With r2SCAN+rVV10, we obtain for C18H16N4Pt [C2/c] an effective mass of electrons at an angle of 22° to [101] of 3.5 m₀, a [10−1]-direction electron mass of 6.6 m₀ and an electron mass parallel to the b-axis of 20 m₀.